With r²SCAN, we obtain for the monoclinic Te7Se2(001) surface (No. 13) a surface energy of 0.1 J/m².
Calculations on the orthorhombic CuMgHg2GaTe5(010) surface (No. 20) with r²SCAN+rVV10 yield a surface energy of 0.3 J/m².
With r²SCAN, we obtain for the (110) surface of Rb4Zn9Sb14 (P23) (remark: perhaps lowered by a distortion) a surface energy of 0.3 J/m².
With r²SCAN+rVV10, we obtain for the (001) surface of monoclinic Li3Pb2Lu3Te8 (lithium lead lutetium telluride) (No. 10) a surface energy of 0.4 J/m².